Calculated properties

Task: estimate the r²SCAN-D4//ωB97X-D3(BJ) result for H⁻ production by DEA to gas-phase NH2OH with H2NO as the neutral fragment (parent molecule: hydroxylamine) (remark: not checked against measurements).
Answer: thermochemical threshold energy at 0 K 2.26 eV

Task: estimate the ωB97M-V//ωB97X-D3(BJ) result for the gas-phase dissociative electron attachment e⁻ + SnEt → Sn + C2H5⁻ (remark: not checked against measurements; an atom's spin-orbit lowering may be too small).
Answer: thermochemical threshold energy at 0 K 2.28 eV

Q: What does ωB97M-V//ωB97X-D3(BJ) give for the SiCl2⁺ + O + 2e⁻ channel in electron ionization of gaseous SiOCl2 (remark: not checked against measurements)?
A: The thermochemical threshold energy at 0 K is 14.97 eV.

Q: What does CCSD(T)//ωB97X-D3(BJ) give for the gas-phase ion-pair process e⁻ + SiCl3(OH) → SiCl3⁺ + OH⁻ + e⁻ (remark: not checked against measurements)?
A: The thermochemical threshold energy at 0 K is 11.63 eV.

Q: What does ωB97M-V//ωB97X-D3(BJ) give for the gas-phase dissociative electron attachment e⁻ + HMe-amd → Me-amd⁻ + H (parent molecule: N,N'-dimethylacetamidine) (remark: not checked against measurements)?
A: The thermochemical threshold energy at 0 K is 2.35 eV.

Q: What does ωB97M-V//ωB97X-D3(BJ) give for the gas-phase dissociative ionization e⁻ + Ni(MeCp)(allyl) → Ni(MeCp)⁺ + allyl + 2 e⁻ (remark: not checked against measurements; the double hybrid and the other functionals disagree; a ground state's spin is unsure)?
A: The thermochemical threshold energy at 0 K is 9.61 eV.

Task: estimate the PBE0-D3(BJ)//ωB97X-D3(BJ) result for the gas-phase ion-pair process e⁻ + B(SH)3 → B(SH)2⁺ + SH⁻ + e⁻ (remark: not checked against measurements).
Answer: thermochemical threshold energy at 0 K 9.09 eV

Task: estimate the r²SCAN-D4//ωB97X-D3(BJ) result for Cl⁻ production by DEA to gas-phase HfCl3Br with HfCl2Br as the neutral fragment (remark: not checked against measurements).
Answer: thermochemical threshold energy at 0 K 1.67 eV

Q: What does ωB97M-V//ωB97X-D3(BJ) give for the gas-phase dissociative ionization e⁻ + GaMe2(dmp) → GaMe(dmp)⁺ + CH3 + 2 e⁻ (dmp: 3-dimethylaminopropyl) (remark: not checked against measurements)?
A: The thermochemical threshold energy at 0 K is 8.02 eV.

Task: estimate the r²SCAN-D4//ωB97X-D3(BJ) result for F⁻ production by DEA to gas-phase CH2FCF3 with CF3CH2 as the neutral fragment (parent molecule: 1,1,1,2-tetrafluoroethane) (remark: not checked against measurements).
Answer: thermochemical threshold energy at 0 K 1.23 eV

Task: estimate the B2GP-PLYP-D3(BJ)//ωB97X-D3(BJ) result for the gas-phase ion-pair formation e⁻ + Hthd → (CH3)3CC(O)CHC(OH)C(CH2)(CH3)2⁺ (rearranged) + H⁻ + e⁻ (parent molecule: 2,2,6,6-tetramethyl-3,5-heptanedione (enol)) (remark: not checked against measurements).
Answer: thermochemical threshold energy at 0 K 8.96 eV

Task: estimate the PBE0-D3(BJ)//ωB97X-D3(BJ) result for the Cl⁻ + SiCl2(OSiH3)⁺ ion-pair channel of gas-phase SiCl3(OSiH3) under electron impact (remark: not checked against measurements).
Answer: thermochemical threshold energy at 0 K 8.55 eV

Task: estimate the r²SCAN-D4//ωB97X-D3(BJ) result for the gas-phase dissociative ionization e⁻ + AlH3(NCMe) → AlH3 + MeCN⁺ + 2 e⁻ (NCMe: acetonitrile) (remark: not checked against measurements).
Answer: thermochemical threshold energy at 0 K 12.64 eV

Q: What does r²SCAN-D4//ωB97X-D3(BJ) give for the gas-phase dissociative ionization e⁻ + GaMe2Cl → GaMeCl⁺ + CH3 + 2 e⁻ (remark: not checked against measurements)?
A: The thermochemical threshold energy at 0 K is 10.03 eV.

Task: estimate the r²SCAN-D4//ωB97X-D3(BJ) result for the process Al(OAc)3(g) + e⁻ → Al(OAc)2(g) + OAc⁺(g, rearranged) + 2e⁻ (remark: not checked against measurements).
Answer: thermochemical threshold energy at 0 K 13.62 eV

Q: What does PBE0-D3(BJ)//ωB97X-D3(BJ) give for the gas-phase dissociative ionization e⁻ + SiH3(iPr) → SiH2(iPr)⁺ + H + 2 e⁻ (remark: not checked against measurements)?
A: The thermochemical threshold energy at 0 K is 10.69 eV.

Task: estimate the PBE0-D3(BJ)//ωB97X-D3(BJ) result for CBrI⁻ formation by electron attachment to gas-phase CBr2I with loss of a neutral bromine atom (remark: not checked against measurements).
Answer: thermochemical threshold energy at 0 K 0.42 eV

Task: estimate the r²SCAN-D4//ωB97X-D3(BJ) result for Cl⁻ production by DEA to gas-phase PCl2 with PCl as the neutral fragment (remark: not checked against measurements).
Answer: thermochemical threshold energy at 0 K -0.19 eV

Q: What does ωB97M-V//ωB97X-D3(BJ) give for the gas-phase dissociative ionization e⁻ + GeFBr2 → GeFBr⁺ + Br + 2 e⁻ (remark: not checked against measurements)?
A: The thermochemical threshold energy at 0 K is 11.55 eV.

Task: estimate the B2GP-PLYP-D3(BJ)//ωB97X-D3(BJ) result for the gas-phase dissociative ionization e⁻ + SiH3CH2SiH2Me → SiH3CHSiH2CH3 + H⁺ + 2 e⁻ (parent molecule: 1,3-disilabutane) (remark: not checked against measurements).
Answer: thermochemical threshold energy at 0 K 17.69 eV

Task: estimate the CCSD(T)//ωB97X-D3(BJ) result for the gas-phase dissociative electron attachment e⁻ + AsH2(OiPr) → AsH2⁻ + OiPr (remark: not checked against measurements).
Answer: thermochemical threshold energy at 0 K 1.70 eV

Q: What does ωB97M-V//ωB97X-D3(BJ) give for dissociative ionization of gaseous SeO2Br2 into SeOBr2 + O⁺ + 2 e⁻ by electron impact (remark: not checked against measurements)?
A: The thermochemical threshold energy at 0 K is 15.98 eV.

Task: estimate the ωB97M-V//ωB97X-D3(BJ) result for the gas-phase dissociative ionization e⁻ + CHI2 → CHI + I⁺ + 2 e⁻ (remark: not checked against measurements; a ground state's spin is unsure).
Answer: thermochemical threshold energy at 0 K 12.73 eV

Task: estimate the r²SCAN-D4//ωB97X-D3(BJ) result for the NH2⁺ + Cu + 2e⁻ fragmentation channel of gas-phase Cu(NH2) under electron ionization (remark: not checked against measurements).
Answer: thermochemical threshold energy at 0 K 13.66 eV

Q: What does B2GP-PLYP-D3(BJ)//ωB97X-D3(BJ) give for the gas-phase dissociative ionization e⁻ + IrCp(C2Me2) → IrCp + MeC≡CMe⁺ + 2 e⁻ (C2Me2: 2-butyne) (remark: not checked against measurements)?
A: The thermochemical threshold energy at 0 K is 13.98 eV.

Q: What does PBE0-D3(BJ)//ωB97X-D3(BJ) give for the gas-phase dissociative electron attachment e⁻ + Te(vinyl)2 → Te(vinyl)⁻ + C2H3 (remark: not checked against measurements)?
A: The thermochemical threshold energy at 0 K is 0.69 eV.

Q: What does PBE0-D3(BJ)//ωB97X-D3(BJ) give for the gas-phase dissociative ionization e⁻ + WCl5(NHMe) → WCl5 + NHMe⁺ (rearranged) + 2 e⁻ (remark: not checked against measurements)?
A: The thermochemical threshold energy at 0 K is 8.29 eV.

Q: What does CCSD(T)//ωB97X-D3(BJ) give for WO(NH2)2⁻ formation by electron attachment to gas-phase WO2(NH2)2 with loss of a neutral oxygen atom (remark: not checked against measurements)?
A: The thermochemical threshold energy at 0 K is 6.55 eV.

Q: What does ωB97M-V//ωB97X-D3(BJ) give for the gas-phase dissociative electron attachment e⁻ + AlEt2Cl → AlEtCl⁻ + C2H5 (remark: not checked against measurements)?
A: The thermochemical threshold energy at 0 K is 1.73 eV.

Task: estimate the PBE0-D3(BJ)//ωB97X-D3(BJ) result for the gas-phase dissociative ionization e⁻ + ZnMe(Me-amd) → Zn(Me-amd) + CH3⁺ + 2 e⁻ (Me-amd: N,N'-dimethylacetamidinato) (remark: not checked against measurements).
Answer: thermochemical threshold energy at 0 K 13.05 eV

Q: What does ωB97M-V//ωB97X-D3(BJ) give for the gas-phase dissociative electron attachment e⁻ + W(PF3)3 → W(PF3)2⁻ + PF3 (remark: not checked against measurements)?
A: The thermochemical threshold energy at 0 K is 0.76 eV.

Q: What does ωB97M-V//ωB97X-D3(BJ) give for H⁻ production by DEA to gas-phase MoH2Cl with MoHCl as the neutral fragment (remark: not checked against measurements)?
A: The thermochemical threshold energy at 0 K is 1.70 eV.